Calculated properties

Task: estimate the PBE+D3(BJ) result for LaNbN2Br2 (space group Pmm2).
Answer: mean electron effective mass 0.69 electron masses

Task: estimate the GLLB-SC result for H4SnN2F2 (space group C2/m) (applied [001]–[010] shear of +0.75%).
Answer: mean electron effective mass 0.47 electron masses

Q: What does DFT-PBEsol give for SrAl2ZrO6 (space group P4/mmm) (at 2 GPa)?
A: The mean electron effective mass is 0.59 electron masses.

Q: What does PBEsol+D3 give for buetschliite (K2CaC2O6) (+1.5% uniaxial strain parallel to [1-100])?
A: The mean electron effective mass is 1.24 electron masses.